Calculations on Hf8C5 (space group R-3m) with r²SCAN yield a DOS at EF of 0.30 per eV per atom.